Computed values

LaCoC$_2$(010) in Cc, #9, 8.1 Å thick film | AM05 | E$_{vac}$ − E$_{VBM}$: 2.59 eV
MgZn$_2$SSe$_2$ in Cm, #8, Te replacing Se (site 3 of 4), sublattice concentration 1/8 | evGW0@r²SCAN | calculated width of the largest electronic gap close to E$_F$: 3.089 eV | calculated E$_{LUMO}$ − E$_{HOMO}$: 3.089 eV
Sc$_3$Ga$_2$N$_5$(001) in Immm, #71, 7.7 Å thick film | HSE | specific surface energy: 2.79 J m-2
ZrSe in P6$_3$/mmc, #194 | GGA-PBEsol | compression modulus: 131 GPa
Ba$_4$Ga(001) in I4/m, #87, 12.5 Å thick film | GGA-PBEsol | WF: 2.52 eV
CaMg5InGa in C2/c | HSE | V/N: 23.9 Å³/atom
Ga$_2$Al$_3$N$_4$P in I$\bar{4}$m2, #119, As replacing N (next to 4 Al), sublattice concentration 1/20 | LDA (remark: doubtful: it includes the strain energy of another functional's geometry) | substitution energy: 4.45 eV
L12 AuCu$_3$, Be replacing Cu, sublattice concentration 1/24 | HSE | substitution energy: 0.24 eV
NbWS$_3$Se, sheet | r²SCAN (remark: doubtful) | WF: 5.99 eV
SrGe2IBr5 in Cm | PET-MAD-S 1.6 (machine-learned potential) (remark: doubtful: it includes the strain energy of another functional's geometry) | E$_{mix}$ (ref. SrGe$_2$Br$_6$ and SrGe$_2$I$_6$, both C2/m): 0.419 meV/atom
ZrTi3Ge2 in I4mm | r²SCAN+SOC | calculated band gap E$_g$: 0.00 eV
PtPbBi6I12 in R-3 | HSE06+D3(BJ) | calculated width of the largest electronic gap close to E$_F$: 1.779 eV | calculated E$_{LUMO}$ − E$_{HOMO}$: 1.779 eV